Simulation summary

| Crystal | Space group | Case | Theory | Remark | Result |
|---|---|---|---|---|---|
| low quartz (O2Si) | - | magnesium–sulfur complex (MgSi–SO), charge +1, spin 1/2, about C1 symmetry | DD-PBE0 on HSE06 geometries | this charge is never the stable one | total spin population on the Mg atoms 0.00 electrons; total spin population on the O atoms 0.28 electrons; total spin population on the S atoms 0.71 electrons; total spin population on the Si atoms 0.01 electrons |
| cubic MgO | Fm-3m | substitutional sodium on the magnesium site (NaMg), charge 0, spin 1/2, about Cs symmetry | r2SCAN on HSE06 geometries | HSE06, which gave the structure, may spread the hole too far; its structure isn't quite that of the measured centre | total spin population on the Mg atoms -0.04 electrons; total spin population on the Na atoms 0.00 electrons; total spin population on the O atoms 1.04 electrons |
| monoclinic O2Zr | P21/c | magnesium–silicon complex (MgZr–SiZr), charge -1, spin 1/2, about C1 symmetry | PBEsol on HSE06 geometries | this charge is never the stable one | total spin population on the Mg atoms 0.00 electrons; total spin population on the O atoms 1.03 electrons; total spin population on the Si atoms 0.00 electrons; total spin population on the Zr atoms -0.03 electrons |